Simulation summary

With r2SCAN, we obtain for TiGaF6 (R-3) an E$_f$ of -3.2 eV per atom.
Calculations on manganese molybdenum silicide (Mn$_5$MoSi$_2$) (P$\bar{4}$m2) with RPA@r²SCAN (remark: doubtful: it includes the strain energy of another functional's geometry) yield an E$_f$ of -0.2 eV per atom.
With LAK, we obtain for Au6BBi2 (Fm-3m) an E$_f$ of 0.3 eV per atom.
With LDA, we obtain for Ga$_4$Al$_3$NAs$_6$ (R3m) (remark: doubtful: it includes the strain energy of another functional's geometry) an E$_f$ of -0.4 eV per atom.
With MACE-MPA-0 (machine-learned potential), we obtain for the Sr-Pt-Pb compound SrPtPb (P2$_1$3) an E$_f$ of -0.6 eV per atom.
With PBEsol, we obtain for tantalum tungsten oxide (Ta$_3$WO$_8$) (I4/mmm) an E$_f$ of -2.2 eV per atom.
With PBEsol, we obtain for V2W2C3 (C2/m) an E$_f$ of -0.3 eV per atom.
Calculations on HfMnRhCo (F-43m) with WC yield an E$_f$ of -0.4 eV per atom.
With r2SCAN, we obtain for the Mo-Cu-Co compound MoCu$_3$Co$_2$ (P$\bar{6}$m2) an E$_f$ of 0.3 eV per atom.
Calculations on Cs$_2$TeO$_4$ (cesium tellurate) (I4/mmm) with RPA@r²SCAN (remark: doubtful: it includes the strain energy of another functional's geometry) yield an E$_f$ of -1.5 eV per atom.
With r2SCAN, we obtain for Al7P2NSb4 (R3m) an E$_f$ of -0.3 eV per atom.
With PBEsol, we obtain for Sn$_6$Ge$_7$Pb$_3$ (Pm) an E$_f$ of 0.2 eV per atom.
With SevenNet-l3i5 (machine-learned potential), we obtain for RuRh2Al3 (P-3m1) an E$_f$ of -1.0 eV per atom.
With HSE06, we obtain for yttrium copper sulfide (YCuS$_2$) (R$\bar{3}$m) an E$_f$ of -1.6 eV per atom.
With r²SCAN+rVV10, we obtain for Cs$_2$AsGeH (P2$_1$/m) an E$_f$ of -0.4 eV per atom.
Calculations on Hf$_6$NO (R$\bar{3}$) with r2SCAN yield an E$_f$ of -1.3 eV per atom.
Calculations on lithium niobium sulfide (LiNbS$_2$) (P$\bar{6}$m2) with PBEsol yield an E$_f$ of -1.4 eV per atom.
Calculations on D022 VPd$_3$ with PBEsol (remark: not the ground state) yield an E$_f$ of -0.3 eV per atom.
Calculations on the Ti-Fe-Rh compound Ti$_4$FeRh (P4/mmm) with PET-OMat-S (machine-learned potential) yield an E$_f$ of -0.4 eV per atom.
Calculations on Mo$_4$AgGeC$_2$ (P$\bar{6}$m2) with r²SCAN+SOC yield an E$_f$ of 0.0 eV per atom.
With PBEsol, we obtain for TaCoNiAl5 (Pmm2) an E$_f$ of -0.3 eV per atom.
With r²SCAN+rVV10, we obtain for Sc3Pd2Ag (P4/mmm) an E$_f$ of -0.7 eV per atom.
Calculations on Ca2CdZnSe4 (I-42m) with vdW-DF2 yield an E$_f$ of -1.3 eV per atom.
Calculations on HfZrSe2Te2 (C2/m) with LDA (remark: doubtful: it includes the strain energy of another functional's geometry) yield an E$_f$ of -1.0 eV per atom.